ruthenium silicide (Ru2Si) [Pnma, #62], point defect Va_Si
functional: GGA-PBEsol
remark: the same calculation in r2SCAN missed its lab check on diffusion in compounds; its lowest form is Ru vacancy plus Ru on Si's site
activation energy for migration along [100]: 2.82 eV
Qa (E_f + Em), stoichiometric crystal at 300 °C: 5.23 eV
ETS for migration along [100], with the unreconstructed defect as the energy zero: 2.30 eV
Em along b: 1.97 eV
E_f + Em for diffusion along [010], stoichiometric crystal at 300 °C: 4.38 eV
migration barrier along the b axis relative to the lowest metastable state on the path: 1.58 eV

monoclinic HfO2 [P21/c], Fe migration by the interstitial mechanism, path: the lowest for long-range travel, charge +3
functional: HSE06 hybrid DFT
remark: a change of spin could lower the barrier; not checked against measurements
migration barrier Em: 3.32 eV

MgO [Fm-3m], Cl migration by the vacancy mechanism, path: the lowest for long-range travel, on O's site, paired with a vacancy of O, charge +3
functional: r2SCAN meta-GGA
remark: an unconfirmed saddle; not checked against measurements
migration barrier Em: 2.19 eV

Ru_ad on Si-terminated RuSi(210) (CsCl prototype), without reconstruction, thermodynamically most stable termination
functional: r2SCAN meta-GGA
remark: this method missed its lab check on pure metals' adatoms; a lower path may exist; uses lower magnetic states in which it wasn't relaxed; this ideal face wouldn't be stable in equilibrium
barrier height for migration crosswise to [001]: 3.35 eV
activation energy for diffusion perpendicular to [001] (formation + migration), stoichiometric crystal at 300 °C: 4.47 eV